Q: What does ωB97X-D3(BJ) give for the gas-phase reaction YCl3 + HI → YCl2I + HCl?
A: The length of the newly formed Y–I bond in the first product is 2.77 Å, the Mayer bond order (MBO) of the newly formed Y–I bond in the first product is 1.07, the Hirshfeld partial charge on the Y atom of the first product is 0.80 e, the H-Cl distance (new bond, second product) is 1.28 Å and the Mayer bond order (MBO) of the newly formed H–Cl bond in the second product is 0.99.